DFT results

## HgMg2S2Se [P3m1]
GGA-PBEsol results
calculated direct band gap: 0.637 eV

## C14H8CuAs6O2 [P-1], P = 3 GPa
r²SCAN results
calculated bandgap: 0.0 eV